Computed values

r2SCAN meta-GGA predicts that ZrTi4Ru (C2/m) has a R at λ = 450 nm of 55 %, a R at λ = 550 nm of 57 %, a R at λ = 633 nm of 57 % and a R at λ = 650 nm of 57 %. r2SCAN meta-GGA predicts that RhPdSn (Pnma) has a R at λ = 450 nm of 47 %, a R at λ = 550 nm of 54 %, a R at λ = 633 nm of 55 % and a R at λ = 650 nm of 56 %. r2SCAN meta-GGA predicts that Sc3Zr3RuBi2 (P-62m) has a R at λ = 450 nm of 46 %, a R at λ = 550 nm of 47 %, a R at λ = 633 nm of 50 % and a R at λ = 650 nm of 51 %. r2SCAN meta-GGA predicts that ScTiCu4ZnAl (P4/mmm) has a R at λ = 450 nm of 38 %, a R at λ = 550 nm of 40 %, a R at λ = 633 nm of 48 % and a R at λ = 650 nm of 50 %. r2SCAN meta-GGA gives RuRhIn2 (Fm-3m) a R at λ = 450 nm of 43 %, a R at λ = 550 nm of 49 %, a R at λ = 633 nm of 52 % and a R at λ = 650 nm of 49 %. r2SCAN meta-GGA gives CaRhSi4 (C2/m) a R at λ = 450 nm of 49 %, a R at λ = 550 nm of 51 %, a R at λ = 633 nm of 54 % and a R at λ = 650 nm of 54 %. r2SCAN meta-GGA gives MgNi3Zn4 (P4/mmm) a R at λ = 450 nm of 46 %, a R at λ = 550 nm of 44 %, a R at λ = 633 nm of 52 % and a R at λ = 650 nm of 54 %. r2SCAN meta-GGA predicts that La2Ir3PdSb4 (P-4m2) has a R at λ = 450 nm of 39 %, a R at λ = 550 nm of 40 %, a R at λ = 633 nm of 40 % and a R at λ = 650 nm of 42 %. r2SCAN meta-GGA gives YTi2Co3 (P4/mmm) a R at λ = 450 nm of 54 %, a R at λ = 550 nm of 51 %, a R at λ = 633 nm of 50 % and a R at λ = 650 nm of 51 %. r2SCAN meta-GGA gives Sr2CaPdPt6B2 (R-3m) a R at λ = 450 nm of 45 %, a R at λ = 550 nm of 53 %, a R at λ = 633 nm of 62 % and a R at λ = 650 nm of 63 %. r2SCAN meta-GGA predicts that Au8Zn3Al2 (Cmmm) has a R at λ = 450 nm of 69 %, a R at λ = 550 nm of 75 %, a R at λ = 633 nm of 78 % and a R at λ = 650 nm of 78 %. r2SCAN meta-GGA predicts that ZrTa3Ni2 (Fmm2) has a R at λ = 450 nm of 53 %, a R at λ = 550 nm of 61 %, a R at λ = 633 nm of 62 % and a R at λ = 650 nm of 62 %.